| formula | space group | theory | remark | energy of mixing from Ti3WZn2 and Sc3WZn2 in the P4/mmm structure [meV/atom] |
|---|---|---|---|---|
| Sc3Ti3W2Zn4 | I4/mmm, no. 139 | DFT (LDA) | doubtful: it includes the strain energy of another functional's geometry | 27.94 |
| ScTi5W2Zn4 | I4/mmm, no. 139 | DFT (r2SCAN) | doubtful: the cell and its end members may not have kept one structure | -39.34 |